{"compound": "orthorhombic UPtKS3", "space_group": "Cmcm", "method": "r²SCAN", "net moment [μB per atom]": 0.00}
{"compound": "monoclinic Ga2YBa3O8", "space_group": "C2/m", "method": "r²SCAN", "net moment [μB per atom]": 0.07}